compound  symmetry  case  functional  remark  result  experiment
TiNi3Zn2  P-3m1  -  MS1  -  DOS within ~0.4 eV of EF 0.663 states/eV per atom  -
ScAl2B3N6  Cm, no. 8  substitutional Ge impurity at the Al site (site 2 of 2), 1 in 6  GGA-PBEsol  -  net spin magnetic moment per cell 1 μB; highest spin magnetic moment among all atomic sites 0.155 μB  -
ZrTi4Mn  C2/m, no. 12  substitutional Ta impurity at the Zr site, 16.7% Ta  r²SCAN  -  DOS within ~0.4 eV of EF 0.895 states/eV per atom  -
GeS2  Fdd2, no. 43  -  B3LYP  -  calculated width of the largest electronic gap close to EF 3.883 eV; calculated HOMO-LUMO gap 3.883 eV  GeS2 (phase not stated): band gap = 3.4 eV
Ta4Mo3  R-3m, no. 166  substitutional Hf impurity at the Ta site (site 1 of 2), 1 in 16  GGA-PBEsol  -  DOS within ~0.4 eV of EF 0.819 states/eV per atom  -
(110) Co4PtNi surface  Pmm2, no. 25  6.2 Å film  PBEsol+DMFT  -  largest screened d-shell local moment in the paramagnetic phase 1.274 μB; max. instantaneous d moment 1.782 μB; quasiparticle mass enhancement 1/Z 2.857  -
CaAs2  P2_1/m, no. 11  -  WC  doubtful: it includes the strain energy of another functional's geometry  formation energy -0.75 eV atom⁻¹  -
Sc2TiNbGe2  P-4m2, no. 115  -  MS1  -  DOS within ~0.4 eV of EF 0.694 states/eV per atom  -
Ta8PdPt  P-1, no. 2  -  SOGGA  -  formation energy -0.19 eV atom⁻¹  -
(010) MgTi4N5 surface  Immm, no. 71  4.2 Å film  HSE  doubtful  work function 2.54 eV  -
(110) MgNiN surface  P4/mmm, no. 123  13.2 Å film  HSE  doubtful: it includes the strain energy of another functional's geometry  γ_surf 0.79 J/m^2  -
La9In3N2  P-3m1, no. 164  substitutional S impurity at the N site, 1 in 4  r²SCAN  -  cell parameter a 7.353 angstrom; c 9.019 angstrom; mean dopant–neighbour distance over the 6 closest atoms 2.755 angstrom; per-atom volume change ΔV/V0 3.196 %  -
YSc4In3N8  Pm, no. 6  substitutional O impurity at the N site (site 5 of 8), 1 in 16  MACE-MPA-0+D3(BJ) (machine-learned potential)  -  substitution energy E_sub -3.01 eV  -
Ca2Pt7ZnP3  I-4m2, no. 119  -  r²SCAN  -  DOS within ~0.4 eV of EF 0.306 states/eV per atom  -
Ta4FeCo  I422  -  GGA-PBEsol  -  DOS within ~0.2 eV of EF 1.006 states/eV per atom; Voigt–Reuss–Hill shear modulus 70.91 GPa; E_Hill 193.5 GPa; C11 344.6 GPa; C12 206.1 GPa; C13 168.0 GPa  -
Ba2TlNbO6  R-3  neutral O vacancy, 30-atom cell, from the pure elements  r2SCAN+D3(BJ)  -  ΔEf 2.54 eV  -